{"compound": "Au single atom on pristine 1T-phase SnS2 monolayer, free-standing", "method": "r2SCAN+rVV10", "remark": "not checked against measurements", "barrier to pass through the sheet from where it lands [eV]": 2.37}
{"compound": "one In atom on a free-standing 1H-MoS2 monolayer with an S tetravacancy, two adjacent sites vacant in both the top and bottom faces", "method": "RPBE on r2SCAN+rVV10 geometries", "remark": "not checked against measurements", "barrier to pass through the sheet from where it lands [eV]": 3.46}